When a neutral V-on-Hf antisite (site 2 of 2) in Hf2TiVO8 [Pmmm] (36-atom cell) is calculated with DFT-r2SCAN, the net magnetic moment of the simulation cell (spin only) is 4 μB and the maximum local spin moment is 1.003 μB.
When ordered In1.5Al0.5NP [#8] is calculated with DFT-PBEsol, the mean atomic volume is 19 Å³ per atom.
We ran GAM on CaSb [P63/mmc] and found that its mean atomic volume is 34 Å³ per atom.
We ran r2SCAN+rVV10 on the Sb_Sn defect (site 1 of 2) in Sn2ReMoS8 [#1] (substituted fraction x = 1/6) and found that its unit-cell edge length a is 3.325 Å, its cell length b is 6.218 Å, its cell parameter along the c axis is 12.38 Å, its ⟨d⟩ from the doped site to its 6 NNs is 2.634 Å and its per-atom volume change ΔV/V_0 is -0.014 %.
When ordered Mg0.25Cd0.75S0.25Te0.75 [#160] is calculated with PET-OMat-S (machine-learned potential), the lowest Γ-point phonon frequency excluding acoustic modes (imaginary reported as negative) is 23.21 cm⁻¹.
When In2Au2La(100) surface [#139] (6.5 Å thick film) is calculated with DFT-r2SCAN, the work function φ is 3.9 eV.
We ran MACE-MPA-0 (machine-learned potential) on a neutral Mg vacancy (14-fold site) in Mg5AgZn2 [Fmmm] (32-atom cell, from the pure elements) and found that its energy of formation is 1.0 eV.
When the (100) surface of PbTe3 [P4/nmm] (6.7 Å film) is calculated with DFT-HSE06 (remark: doubtful), the DOS within ~0.2 eV of E_F is 0.253 states/eV per atom.
When Al5NiFe4(110) surface [#123] (6.1 Å thick film) is calculated with BEEF-vdW, the work function φ is 4.9 eV.
When the (010) surface of PtNiCu6 [C2/m] (7.3 Å film) is calculated with SOGGA, the work function φ is 4.8 eV.
When Pd2PtCo3(100) surface [#12] (5.5 Å thick film) is calculated with HSE12s, the net spin moment is 1.4 μB/atom.
When rocksalt strontium polonide(110) surface (11.9 Å thick film) is calculated with DFT-PBEsol, the VBM depth below vacuum is 3.9 eV.
When In2MgSeSTe2 [#1] is calculated with PBE0-1/3, the shear sound speed (polycrystalline) is 1.799 km s⁻¹ and the Θ_D (elastic) is 188.8 K.
When the Zn_Au defect (10-fold site) in Au5MgAs [#123] (substituted fraction x = 1/20) is calculated with DFT-PBEsol, the DOS within ~0.4 eV of E_F is 0.349 states/eV per atom.
When the P_Sn defect in half-Heusler SnCoTa (substituted fraction x = 1/8) is calculated with PBEsol+DMFT, the maximum dynamically screened moment of a d shell in the paramagnetic state is 0.058 μB and the largest instantaneous d-shell magnetic moment is 1.379 μB.
We ran SevenNet-l3i5 (machine-learned potential) on SnPb2STeSe [#8] and found that its mean atomic volume is 30 Å³ per atom.